{"compound": "bimolecular gas-phase exchange GaH(C2H5)2 + BH3 → GaH2(C2H5) + BH2CH2CH3", "method": "ωB97M-V//ωB97X-D3(BJ)", "remark": "not checked against measurements", "enthalpy change from reactants to products at 298 K [kJ mol⁻¹]": -30.9, "Gibbs free energy of reaction at 100 °C and 1 bar [kJ mol⁻¹]": -42.9, "Gibbs free energy of reaction at 200 °C and 1 bar [kJ mol⁻¹]": -46.7, "Gibbs free energy of reaction at 300 °C and 1 bar [kJ mol⁻¹]": -50.6, "Gibbs free energy of reaction at 400 °C and 1 bar [kJ mol⁻¹]": -54.6}
{"compound": "Ta_2 cluster on the clean wurtzite ZnO(10-10) surface", "system": "energetically lowest form found, including reactive binding to the surface", "method": "HSE06+D3(BJ)//r²SCAN+rVV10", "remark": "the same calculation in r2SCAN+rVV10 missed its lab check; may include a change of the surface itself; it reacts with the surface, and a lower structure may well be missing; the program warned about an electronic state", "energy released per atom when isolated adatoms aggregate into the cluster (positive if exothermic) [eV]": 0.16}
{"compound": "initially bare 4H-SiC(11-20) after adsorption of 3.7 F per nm²", "system": "periodic surface cell, 1.07 nm² in area", "method": "r²SCAN+rVV10", "remark": "from a provisional projection", "ICOHP(F-Si), mean for added F bonded to 1 Si [eV]": -8.78, "mean ICOBI per F–Si bond, added F with 1 Si neighbours": 0.66}
{"compound": "amorphous SiBCN with 8% H (modelled as Si28B24N54C8H10)", "system": "reaction Si-C + CH3OH → Si-OCH3 + H-C of one molecule with one Si-C bond, mean over 3 typical bonds", "method": "r²SCAN+rVV10", "remark": "this method missed its lab check on reaction energies; the glass is a bond-switching model; this glass's gap and easiest reactions may be those of defects; many such bonds gave no path; at some sites the attacked bond doesn't fully break", "product-state energy with the free molecule plus empty glass as the zero of energy (negative = more stable) [eV]": 2.82}